Calculated properties

A Co atom (bonded to 7 C, and to Ga of the surface) of intact adsorbed CoCp(CO)2 on clean GaAs(110) surface (coverage 0.74 per nm²) was studied in r²SCAN+rVV10, where its shortest bond length Co-C equals 1.73 Å, its longest bond length Co-C equals 2.10 Å, its bond length Co-Ga (to the surface) equals 2.84 Å and its height above the adsorbate-free surface's top heavy atom equals 2.5 Å.